1. carbon (C) (Fd-3m, No. 227), N(C) defect, charge state +1: DFT-HSE06 interatomic separation r(N-C) for the 4 C atoms closest to N 1.54 Å, spring constant along the N–C axis for each of the 4 nearest C atoms 7.7 eV/Å²